Simulation summary

- Sr2ScNbO6 in C2/m: r2SCAN shifted to the HSE06 gap n (E ∥ b, λ = 589 nm) 2.10, n(589 nm) for E ⊥ bc 2.11, n_c(589 nm) 2.12
- monoclinic CaCoF5 in C2/m: r2SCAN+U shifted to the HSE06 gap n_c(589 nm) 1.47, n (E ∥ b, λ = 589 nm) 1.51, n(589 nm) for E ⊥ bc 1.57
- triclinic C18H34B2FeN2 in P-1: r2SCAN+rVV10 shifted to the HSE06 gap index of refraction at 589 nm along a principal axis tilted 21° from a 1.65, refractive index for 589 nm light polarised at an angle of 39° to the b-axis 1.66, RI at 589 nm (10° from the c axis) 1.73
- tetragonal Tl2PbI2Br2 in I4/mmm: r2SCAN+rVV10 shifted to the HSE06 gap n_o(589 nm) 2.43, n_c(589 nm) 2.72